Relaxed structures from a DFT study of randomly placed F atoms on Si sites in NiSi (Pnma); 3.1 per 100 lattice sites, or 6% of the Si sites

They can include metastable forms, forms that only their symmetry keeps from distorting, and reference structures, such as a clean host or a free molecule. Many lattices were held, and may come from another functional. Learned potentials proposed many of the starting structures, and made any amorphous part.

A periodic cell (6 F, 96 Ni and 90 Si atoms), relaxed in PBEsol with the lattice free:
192
Lattice="0.0139 6.3375 -11.4367 -10.4531 -6.334 -5.7035 -10.4666 6.334 5.7286" pbc="T T T"
Ni -10.482 -0.818 -15.354
Si -12.091 0.785 -14.71
Si -8.716 2.318 -13.906
Si -13.991 2.371 -13.868
Ni -10.385 0.794 -13.218
Ni -15.632 3.906 -13.22
Ni -10.373 3.966 -13.226
Ni -5.19 3.964 -13.225
Ni -7.777 3.926 -12.564
Ni -7.866 0.739 -12.491
Ni -13.016 0.799 -12.499
Ni -13.035 3.974 -12.507
Si -11.395 -0.781 -11.85
Si -6.185 2.322 -11.936
Si -11.402 2.4 -11.879
Si -16.64 5.54 -11.913
Si -6.199 5.536 -11.86
Si -11.401 5.514 -11.826
Si -14.714 0.78 -10.98
Si -9.519 0.835 -11.015
Si -9.439 3.933 -11.036
Si -4.277 3.916 -11.033
Si -14.745 3.953 -10.995
Si -9.526 -2.354 -10.916
Ni -7.8 2.345 -10.418
Ni -18.44 5.512 -10.368
Ni -7.915 5.473 -10.367
Ni -2.639 5.536 -10.356
Ni -13.106 -0.784 -10.339
Ni -7.913 -0.692 -10.307
Ni -13.099 2.418 -10.341
Ni -13.104 5.557 -10.347
Ni -10.515 2.419 -9.761
Ni -15.683 5.565 -9.764
Ni -15.703 2.294 -9.676
Ni -5.262 2.345 -9.676
Ni -5.251 5.419 -9.731
Ni -10.494 -3.981 -9.622
Ni -10.513 -0.732 -9.632
Ni -10.431 5.506 -9.639
F -17.197 6.772 -9.2
F -17.082 4.172 -9.131
Si -12.116 -2.368 -8.993
Si -12.139 0.833 -8.983
Si -6.932 3.916 -8.991
Si -12.098 3.994 -8.961
Si -1.678 3.954 -8.98
Si -12.055 7.072 -8.955
F -6.368 7.124 -9.041
Si -6.938 0.866 -8.916
Si -14.024 5.53 -8.155
Si -8.68 5.577 -8.156
Si -3.576 5.566 -8.164
Si -8.705 8.639 -8.201
Si -14.038 -0.766 -8.133
Si -8.794 -0.733 -8.125
Si -14.055 2.432 -8.137
F -9.3 2.367 -8.123
Si -3.591 2.357 -8.122
Si -19.248 5.499 -8.13
Si -14.047 8.681 -8.131
Ni -10.42 -2.36 -7.477
Ni -5.161 0.701 -7.485
Ni -15.682 0.834 -7.491
Ni -5.182 4.006 -7.503
Ni -15.658 7.065 -7.471
Ni -10.362 7.134 -7.453
Ni -10.386 10.248 -7.475
Ni -10.463 0.714 -7.428
Ni -15.688 4.001 -7.416
Ni -10.389 4.095 -7.427
Ni -5.185 7.161 -7.375
Ni -13.032 -2.361 -6.786
Ni -7.812 -2.335 -6.822
Ni -13.047 0.837 -6.793
Ni -13.021 3.974 -6.765
Ni -7.705 4.014 -6.782
Ni -2.588 3.975 -6.786
Ni -13.005 7.111 -6.776
Ni -7.788 10.239 -6.792
Ni -13.028 10.272 -6.769
Ni -7.651 0.653 -6.732
Ni -18.358 4.003 -6.667
Ni -7.854 7.148 -6.706
Si -11.392 2.401 -6.154
Si -6.148 2.358 -6.222
Si -11.394 -3.956 -6.131
Si -11.411 -0.787 -6.107
Si -16.693 2.423 -6.141
Si -16.7 5.561 -6.116
Si -11.371 5.568 -6.097
Si -6.211 5.581 -6.115
Si -11.393 8.693 -6.106
Si -6.203 8.71 -6.081
Si -11.407 11.858 -6.142
Si -6.089 -0.917 -6.05
Si -9.485 -5.566 -5.276
Si -14.722 -2.345 -5.289
Si -9.475 -2.342 -5.255
Si -4.3 0.739 -5.254
Si -14.764 0.813 -5.303
Si -9.439 0.815 -5.336
Si -9.443 3.93 -5.314
Si -14.761 3.981 -5.281
Si -4.297 3.969 -5.293
Si -14.748 7.12 -5.323
Si -9.498 10.295 -5.298
Si -9.465 7.126 -5.187
Ni -7.935 -3.944 -4.671
Ni -7.793 2.372 -4.745
Ni -13.088 -3.962 -4.623
Ni -13.12 -0.757 -4.621
Ni -7.871 -0.759 -4.589
Ni -18.372 2.327 -4.595
Ni -13.117 2.376 -4.645
Ni -2.67 2.37 -4.629
Ni -7.876 5.494 -4.571
Ni -13.107 5.553 -4.636
Ni -13.11 8.685 -4.613
Ni -7.933 8.762 -4.599
Ni -15.773 2.377 -3.967
Ni -10.492 2.361 -4.044
Ni -5.258 2.379 -3.952
Ni -15.764 5.595 -3.952
Ni -10.48 -3.967 -3.932
Ni -15.728 -0.779 -3.935
Ni -10.471 -0.73 -3.921
Ni -5.372 -0.726 -3.854
Ni -10.47 5.499 -3.905
Ni -5.299 5.529 -3.924
Ni -10.492 8.742 -3.9
Si -12.101 -2.351 -3.283
Si -6.906 -2.414 -3.314
Si -12.124 0.81 -3.254
Si -1.657 0.799 -3.256
Si -12.103 3.947 -3.294
Si -17.412 3.989 -3.333
Si -12.106 7.115 -3.253
Si -6.939 7.163 -3.296
Si -17.362 0.794 -3.23
Si -6.953 0.888 -3.221
Si -6.955 3.868 -3.23
Si -14.058 2.393 -2.473
Si -14.04 5.493 -2.459
Si -14.053 -0.767 -2.4
Si -8.744 -0.753 -2.4
Si -3.594 -0.803 -2.431
Si -19.258 2.387 -2.392
F -9.332 2.376 -2.365
Si -3.567 2.372 -2.426
Si -8.769 5.516 -2.385
Si -8.739 8.783 -2.412
Ni -15.742 3.944 -1.871
Ni -5.19 0.818 -1.753
Ni -15.658 0.867 -1.768
Ni -5.189 3.952 -1.78
Ni -10.394 7.168 -1.761
Ni -10.453 0.678 -1.687
Ni -10.446 4.039 -1.68
Ni -10.439 10.267 -1.737
Ni -13.002 3.92 -1.2
Ni -13.068 0.831 -1.061
Ni -2.585 0.782 -1.068
Ni -13.067 7.081 -1.059
Ni -7.824 7.143 -1.058
Ni -18.24 0.831 -1.044
Ni -7.737 0.791 -1.014
Ni -7.733 3.996 -1.041
Si -11.4 2.347 -0.391
Si -6.195 2.386 -0.397
Si -11.424 5.567 -0.403
Si -6.2 5.562 -0.441
Si -11.444 8.696 -0.398
Si -16.613 2.454 -0.347
Si -4.284 0.781 0.447
F -14.161 3.975 0.448
Si -9.475 3.967 0.425
Si -9.531 7.1 0.445
Si -9.472 0.778 0.454
Si -14.779 0.874 0.478
Ni -7.947 2.413 1.04
Ni -7.873 5.562 1.129
Ni -13.042 2.245 1.183
Ni -13.079 5.617 1.182
Ni -5.218 2.469 1.714
Ni -10.487 2.392 1.807
Ni -15.665 2.568 1.753
Ni -10.488 5.499 1.809
Si -6.905 3.92 2.425
Si -12.13 3.932 2.478
Si -8.777 5.521 3.33
Ni -10.419 7.108 3.961

A periodic cell (6 F, 96 Ni and 90 Si atoms), relaxed in PBEsol with the lattice free:
192
Lattice="0.0038 -0.0014 -11.2387 -10.3088 -9.7832 0.0025 -10.3276 9.8026 0.0044" pbc="T T T"
Si -14.59 -2.317 -10.878
Si -9.367 -5.719 -10.792
Si -14.492 -5.642 -10.768
Si -9.379 -2.428 -10.789
Si -4.231 -2.447 -10.781
Si -14.573 0.705 -10.781
Si -9.367 0.829 -10.799
Si -4.232 0.826 -10.777
Si -19.686 0.856 -10.788
Si -14.543 4.076 -10.761
Si -9.38 4.098 -10.753
Si -9.369 7.342 -10.824
Ni -12.911 -3.952 -10.286
Ni -12.872 -0.862 -10.265
Ni -7.768 -4.069 -10.186
Ni -7.771 -0.81 -10.18
Ni -2.614 -0.81 -10.189
Ni -18.075 2.427 -10.174
Ni -12.947 2.416 -10.181
Ni -2.627 2.444 -10.202
Ni -7.774 2.468 -10.181
Ni -12.957 5.715 -10.162
Ni -7.767 5.752 -10.162
Ni -18.098 -0.809 -10.074
Ni -15.477 -3.993 -9.564
Ni -10.393 -7.319 -9.521
Ni -10.367 -4.07 -9.541
Ni -5.191 -4.081 -9.478
Ni -10.353 -0.779 -9.495
Ni -5.2 -0.816 -9.485
Ni -15.485 2.427 -9.463
Ni -10.383 2.41 -9.486
Ni -5.185 2.484 -9.486
Ni -10.382 5.736 -9.476
Ni -10.368 8.982 -9.496
Ni -15.383 -0.83 -9.327
Si -6.782 -5.73 -8.889
Si -12.068 -5.604 -8.915
Si -17.08 -2.405 -8.852
Si -11.95 -2.441 -8.891
Si -6.81 -2.45 -8.872
Si -12.043 0.739 -8.851
Si -6.798 0.832 -8.888
Si -1.657 0.826 -8.892
Si -11.971 4.065 -8.893
Si -6.774 4.126 -8.888
Si -11.976 7.365 -8.879
Si -17.074 0.791 -8.848
Si -8.692 -7.327 -8.022
Si -8.688 -4.102 -8.02
Si -18.984 -0.789 -7.955
Si -8.672 -0.824 -7.964
Si -3.504 -0.801 -7.98
Si -13.78 2.401 -7.956
Si -8.669 2.462 -7.999
Si -3.484 2.494 -7.972
Si -13.84 5.713 -7.955
Si -8.675 5.732 -7.984
F -14.166 -3.804 -7.854
F -13.986 -1.193 -7.744
Ni -10.341 -5.697 -7.5
Ni -10.276 -8.955 -7.395
Ni -10.262 -2.47 -7.389
Ni -5.106 -2.442 -7.375
Ni -10.277 0.818 -7.375
Ni -5.112 0.828 -7.376
Ni -15.422 4.041 -7.354
Ni -10.281 4.085 -7.376
Ni -10.285 7.366 -7.369
Ni -15.463 0.985 -7.299
Ni -5.135 4.004 -7.338
Ni -15.496 -2.392 -7.188
Ni -7.725 -5.719 -6.766
Ni -12.757 -5.736 -6.658
Ni -17.99 -2.453 -6.673
Ni -7.699 -2.486 -6.677
Ni -7.703 0.836 -6.681
Ni -2.521 0.831 -6.685
Ni -18.031 0.886 -6.677
Ni -12.823 4.095 -6.683
Ni -7.713 4.088 -6.691
Ni -12.863 7.369 -6.674
Ni -12.72 -2.498 -6.631
Ni -12.796 0.828 -6.626
Si -11.191 -7.297 -6.065
Si -11.201 -4.116 -6.062
Si -6.092 -4.111 -6.085
Si -11.246 -0.839 -6.079
Si -6.106 -0.815 -6.092
Si -0.921 -0.802 -6.064
Si -11.259 2.449 -6.075
Si -6.103 2.447 -6.068
Si -11.235 5.738 -6.073
Si -6.09 5.684 -6.051
Si -16.428 -0.708 -6.028
Si -16.462 2.496 -5.985
Si -14.489 -5.72 -5.215
F -9.041 -5.587 -5.157
Si -4.242 -2.463 -5.171
Si -9.386 0.828 -5.17
Si -4.233 0.823 -5.173
Si -19.724 0.851 -5.186
Si -14.503 4.102 -5.184
Si -9.402 4.105 -5.169
Si -9.336 7.383 -5.169
Si -14.5 -2.465 -5.073
Si -9.393 -2.482 -5.149
Si -14.547 0.839 -5.141
Ni -12.915 -4.1 -4.571
Ni -18.088 -0.753 -4.557
Ni -12.919 -0.779 -4.561
Ni -7.776 -0.815 -4.564
Ni -2.645 -0.818 -4.568
Ni -2.608 2.391 -4.556
Ni -7.793 2.479 -4.56
Ni -12.927 5.746 -4.563
Ni -7.785 5.694 -4.564
Ni -7.753 -4.036 -4.506
Ni -18.089 2.285 -4.477
Ni -12.912 2.477 -4.528
Ni -10.406 -7.391 -3.855
Ni -15.507 -4.152 -3.868
Ni -5.198 -4.117 -3.875
Ni -15.491 -0.849 -3.875
Ni -10.334 -0.802 -3.876
Ni -5.225 -0.821 -3.881
Ni -10.354 2.47 -3.867
Ni -5.205 2.482 -3.871
Ni -15.467 2.552 -3.893
Ni -10.352 5.759 -3.868
Ni -10.381 8.961 -3.935
Ni -10.409 -4.081 -3.844
Si -6.818 -5.786 -3.284
Si -11.952 -5.742 -3.281
Si -6.801 -2.454 -3.266
Si -17.101 -2.424 -3.288
Si -11.931 -2.438 -3.299
Si -6.807 0.836 -3.281
Si -11.948 0.83 -3.249
Si -1.636 0.777 -3.242
Si -11.955 4.116 -3.249
Si -6.822 4.092 -3.224
Si -11.973 7.374 -3.246
F -17.029 0.657 -2.807
F -19.201 -0.615 -2.463
Si -8.709 -7.265 -2.392
Si -13.798 -4.096 -2.374
Si -8.659 -4.11 -2.359
Si -13.823 -0.797 -2.365
Si -8.655 -0.807 -2.355
Si -3.54 -0.819 -2.368
Si -3.509 2.431 -2.364
Si -13.836 5.723 -2.357
Si -13.844 2.45 -2.339
Si -8.67 2.485 -2.348
Si -8.649 5.761 -2.343
Ni -10.277 -5.696 -1.767
Ni -15.344 -2.492 -1.831
Ni -5.126 -2.456 -1.752
Ni -10.241 -2.435 -1.765
Ni -10.244 0.847 -1.761
Ni -5.137 0.83 -1.751
Ni -10.268 -8.94 -1.701
Ni -15.355 0.835 -1.717
Ni -15.437 4.082 -1.741
Ni -10.272 4.129 -1.732
Ni -5.107 4.084 -1.731
Ni -10.317 7.262 -1.715
Ni -12.841 -5.728 -1.078
Ni -17.945 -2.495 -1.109
Ni -7.685 -2.456 -1.062
Ni -12.825 -2.43 -1.13
Ni -12.845 0.832 -1.056
Ni -7.683 0.843 -1.067
Ni -2.552 0.782 -1.058
Ni -18.033 1.063 -1.098
Ni -7.661 -5.733 -1.032
Ni -12.864 4.092 -1.046
Ni -7.688 4.093 -1.034
Ni -12.884 7.363 -1.048
F -17.127 -0.7 -0.594
Si -11.248 -7.345 -0.472
Si -11.244 -4.055 -0.494
Si -16.381 -4.011 -0.46
Si -11.222 -0.805 -0.491
Si -6.092 -0.81 -0.454
Si -0.909 -0.836 -0.472
Si -6.083 -4.095 -0.449
Si -16.337 2.438 -0.397
Si -11.252 2.464 -0.45
Si -6.07 2.473 -0.432
Si -11.277 5.72 -0.422

A periodic cell (6 F, 96 Ni and 90 Si atoms), relaxed in PBEsol with the lattice free:
192
Lattice="5.2064 0.0045 -11.4028 10.4002 6.3972 5.6928 5.199 -12.7947 0.0021" pbc="T T T"
Si 6.146 -2.375 -10.969
Ni 7.763 -7.192 -10.343
Ni 7.763 -3.984 -10.33
Ni 7.768 -0.781 -10.329
Ni 10.255 -10.469 -9.575
Ni 10.302 -7.187 -9.579
Ni 10.368 -3.98 -9.625
Ni 5.148 -0.803 -9.617
Si 8.741 -8.814 -9.021
Si 13.962 -8.806 -8.983
Si 8.75 -5.594 -8.994
Si 8.756 -2.378 -9
Si 8.785 0.795 -8.978
Si 12.02 -10.397 -8.156
Si 6.833 -7.218 -8.145
Si 12.055 -7.218 -8.106
Si 6.844 -4.007 -8.128
Si 12.068 -3.999 -8.13
Si 6.869 -0.775 -8.107
Si 12.096 -0.763 -8.114
F 11.603 2.396 -8.082
Ni 10.434 -8.805 -7.49
Ni 10.442 -5.584 -7.469
Ni 15.679 -5.588 -7.51
Ni 5.242 -2.385 -7.486
Ni 10.458 -2.406 -7.48
Ni 15.64 -8.726 -7.424
Ni 10.438 0.721 -7.408
Ni 5.241 0.792 -7.448
Ni 7.851 -8.813 -6.91
Ni 13.069 -8.86 -6.798
Ni 7.825 -5.617 -6.793
Ni 13.047 -5.579 -6.805
Ni 7.854 -2.424 -6.814
Ni 13.041 -2.408 -6.791
Ni 7.856 0.87 -6.801
Ni 13.122 3.985 -6.778
Ni 13.113 0.775 -6.746
Si 9.446 -7.201 -6.155
Si 14.664 -7.175 -6.188
Si 14.675 -4.005 -6.158
Si 9.467 -0.817 -6.161
Si 14.667 5.61 -6.175
Si 9.478 -10.384 -6.097
Si 9.461 -4.006 -6.129
Si 4.236 -0.789 -6.138
Si 14.649 -0.806 -6.143
Si 9.505 2.405 -6.111
Si 14.672 2.391 -6.15
Si 11.388 -8.794 -5.291
Si 6.132 -5.609 -5.254
Si 11.348 -5.623 -5.284
Si 16.583 -5.62 -5.328
Si 6.17 -2.377 -5.302
Si 11.353 -2.415 -5.258
Si 16.553 -2.422 -5.257
Si 6.176 0.813 -5.257
Si 11.376 0.817 -5.256
Si 16.551 0.82 -5.276
Si 11.395 4.017 -5.287
F 6.707 -8.804 -5.24
Ni 13.023 -7.19 -4.71
Ni 18.224 -7.165 -4.698
Ni 18.171 -4.036 -4.66
Ni 7.823 -0.796 -4.717
Ni 7.791 -7.097 -4.56
Ni 7.76 -3.979 -4.629
Ni 12.96 -4.047 -4.649
Ni 2.552 -0.797 -4.625
Ni 12.959 -0.817 -4.62
Ni 7.794 2.408 -4.621
Ni 12.975 2.423 -4.646
Ni 7.794 -10.471 -4.525
Ni 15.542 -7.181 -4.063
Ni 10.342 -7.223 -4.035
Ni 15.547 -4.08 -3.972
Ni 5.165 -0.806 -4.029
Ni 15.551 -0.781 -3.97
Ni 10.394 -10.361 -3.907
Ni 5.083 -7.146 -3.929
Ni 5.18 -3.951 -3.932
Ni 10.356 -4.008 -3.926
Ni 10.366 -0.8 -3.933
Ni 10.354 2.426 -3.912
Ni 15.546 2.441 -3.943
Si 8.746 -8.792 -3.26
Si 13.916 -8.749 -3.275
Si 8.739 -5.567 -3.261
Si 3.544 -2.394 -3.279
Si 13.933 -2.438 -3.332
Si 8.694 -2.348 -3.263
Si 3.566 0.786 -3.266
Si 8.704 0.763 -3.286
Si 13.933 0.814 -3.305
Si 13.876 4.065 -3.258
Si 13.898 -5.653 -3.241
Si 19.083 -5.659 -3.227
Si 6.795 -7.205 -2.455
Si 17.264 -4.029 -2.466
Si 6.823 -10.365 -2.419
F 11.584 -7.199 -2.402
F 16.708 -7.191 -2.398
Si 12.084 -4.052 -2.412
Si 6.874 -3.978 -2.382
Si 1.642 -0.785 -2.422
F 6.373 -0.798 -2.367
Si 12.065 -0.816 -2.424
Si 6.924 2.421 -2.359
Si 12.082 2.431 -2.414
Ni 5.175 -8.796 -1.884
Ni 15.595 -2.425 -1.884
Ni 10.453 -2.434 -1.792
Ni 10.456 0.799 -1.803
Ni 15.635 0.79 -1.803
Ni 10.427 -8.878 -1.708
Ni 5.239 -5.583 -1.745
Ni 10.407 -5.502 -1.707
Ni 15.621 -5.45 -1.71
Ni 5.206 -2.483 -1.698
Ni 5.218 0.927 -1.717
Ni 10.438 3.934 -1.715
Ni 7.831 -8.744 -1.154
Ni 13.129 -8.72 -1.083
Ni 7.82 -5.661 -1.069
Ni 2.639 -2.373 -1.073
Ni 7.896 -2.401 -1.053
Ni 13.051 -2.401 -1.088
Ni 7.905 0.75 -1.094
Ni 2.617 0.807 -1.074
Ni 13.072 0.775 -1.098
Ni 13.125 -5.556 -1.03
Ni 18.295 -5.52 -1.028
Ni 13.113 3.96 -1.04
Si 9.48 -0.814 -0.459
Si 9.424 2.386 -0.497
Si 9.423 -10.372 -0.413
Si 4.334 -7.267 -0.402
Si 9.48 -7.202 -0.409
Si 14.697 -7.16 -0.425
Si 4.252 -4.017 -0.41
Si 9.418 -3.988 -0.427
Si 14.699 -3.912 -0.388
Si 14.728 -0.861 -0.438
Si 4.27 -0.769 -0.433
Si 14.673 2.389 -0.444
Si 11.417 -8.797 0.398
Si 11.362 -5.625 0.43
Si 16.546 -5.573 0.446
Si 6.17 -2.385 0.434
Si 11.354 -2.383 0.423
Si 6.185 0.826 0.403
Si 11.345 0.816 0.391
Si 11.369 3.993 0.427
Si 6.112 -11.971 0.46
F 6.649 -8.801 0.511
Si 6.12 -5.645 0.468
Ni 12.962 -0.752 1.045
Ni 7.835 2.392 1.027
Ni 7.781 -10.498 1.142
Ni 12.99 -7.196 1.069
Ni 7.752 -4.029 1.092
Ni 12.944 -3.998 1.07
Ni 7.775 -0.771 1.053
Ni 12.969 2.371 1.085
Ni 7.801 -7.118 1.155
Ni 5.182 2.435 1.665
Ni 10.394 -7.247 1.794
Ni 15.539 -7.226 1.784
Ni 15.486 -4.05 1.79
Ni 10.368 -3.985 1.763
Ni 5.188 -0.775 1.779
Ni 10.356 -0.764 1.756
Ni 10.364 2.389 1.761
Si 13.938 -2.382 2.34
Si 8.774 -5.595 2.42
Si 13.946 -5.603 2.408
Si 8.738 -2.385 2.391
Si 13.972 0.817 2.423
Si 8.711 3.951 2.428
Si 8.701 0.848 2.45
Si 12.105 -7.23 3.31
Si 12.065 -3.966 3.264
Si 12.066 -0.804 3.256
Si 12.068 2.391 3.293
Ni 15.636 -5.582 3.941
Ni 10.434 -2.382 3.91
Ni 10.455 0.781 3.915
Ni 10.45 3.989 3.916
Ni 13.085 -5.532 4.584
Ni 13.043 -2.388 4.607
Ni 13.06 0.76 4.625
Si 14.74 -3.921 5.295
